Simulation summary

| Formula | Symmetry | Case | Method | Mean nearest-neighbour (NN) spacing [angstrom] | z_max − z_min of the slab's atomic positions [angstrom] | Minimum interatomic distance [angstrom] |
|---|---|---|---|---|---|---|
| AgW6 | R-3, #148 | (10-10)-oriented surface, 10.3 Å film | DFT (r2SCAN) | 2.630 | 9.340 | 2.508 |
| CoRh | P4/mmm, #123 | (110)-oriented surface, 9.2 Å film | DFT (r2SCAN) | 2.552 | 7.572 | 2.515 |
| Rb4CsI5 | Immm, #71 | (100)-oriented surface, 7.8 Å film | hybrid DFT (HSE06) | 3.669 | 5.369 | 3.603 |
| CoCuLaP2 | I-4m2, #119 | (100)-oriented surface, 5.9 Å film | DFT (PBEsol) | 2.349 | 4.459 | 2.132 |